DFT results

| compound | system | theory | Zr–Ge distance for the bond formed in the reaction, in the product [Å] | N–Ge distance for the bond formed in the reaction, in the product [Å] |
|---|---|---|---|---|
| bare Ge(100), with buckled dimers (p(2×2)) | reaction Zr(NMe2)4 → Zr(NMe2)3* + NMe2* (dissociative adsorption), 1.28 nm² cell | r²SCAN+rVV10 | 2.73 | 1.88 |